Calculated properties

MgYRh2Ge2 [P-3m1] by r²SCAN+SOC -> V/N 17 Å3/atom
V3Te [I-42m] by DFT (PBEsol) -> V/N 15 Å3/atom
Ni4AgAl3 [P4/mmm] by PET-OMat-S (machine-learned potential) -> E_f -0.4 eV per atom
MnP-type palladium monosilicide [Pnma], +2.25% uniaxial strain parallel to [010] by HSE06 hybrid DFT -> N(E) within ~0.2 eV of EF 0.182 states/eV per atom